Simulation summary

DFT (PBEsol) gives scandium indium aluminum nitride (ScInAl<sub>2</sub>N<sub>4</sub>) [R3m] a minimum optical phonon frequency ω<sub>min</sub> at the Γ point (imaginary modes negative) of 122.9 cm-1.

DFT-LDA predicts that Li<sub>2</sub>IrGa intermetallic [F-43m] has a density of states N(E) averaged over approximately E<sub>F</sub> ± 0.2 eV of 0.278 states/eV per atom and an average electron speed at the Fermi level of 8.606 10⁵ m/s.